Computed values

- intermetallic Au₅Cu (P6̄2m): PBEsol density of states within about 0.2 eV of the Fermi level 0.306 states/eV per atom
- strontium ruthenium carbide Sr₃RuC₄ (C2/m): HSE06 density of states within about 0.2 eV of the Fermi level 0.086 states/eV per atom
- GeHf₄N₂P (P6̄m2): PBEsol density of states within about 0.2 eV of the Fermi level 0.254 states/eV per atom
- intermetallic Ta₅Mo₄Co (1 1 0) (P4/mmm), 6.8-Å-thick slab: PBEsol density of states within about 0.2 eV of the Fermi level 1.051 states/eV per atom, spin polarisation near the Fermi level -2.27 %, largest spin moment on one atom 0.938 μB
- Cu3Au-type MnPd₃ (1 1 1), 8.9-Å-thick slab: PBEsol (remark: doubtful) density of states within about 0.2 eV of the Fermi level 0.932 states/eV per atom, spin polarisation near the Fermi level -19.46 %
- titanium niobium nitride Ti₂Nb₃N₅ (I4/mmm): PBEsol density of states within about 0.2 eV of the Fermi level 0.438 states/eV per atom
- BaPb3, (0001) film, about 14 Å thick: PBEsol density of states within about 0.2 eV of the Fermi level 0.454 states/eV per atom
- yttrium platinum phosphide YPtP (P6̄m2), (112̄0) surface plane, 10.2-Å-thick slab: LDA density of states within about 0.2 eV of the Fermi level 0.353 states/eV per atom